Simulation summary

| Formula | Method | Hirshfeld atomic charge on nickel in reactant 1 [e] | d(I–H) of the reacting bond in the second reactant [angstrom] | Mayer's bond order for the reacting iodine-hydrogen bond in the second-listed reactant | Hirshfeld charge of the iodine atom in the second reactant [e] |
|---|---|---|---|---|---|
| gas-phase oxidative addition of HI to Ni(CO)3 to form NiHI(CO)3 | ωB97X-D3(BJ) | -0.04 | 1.61 | 0.99 | -0.06 |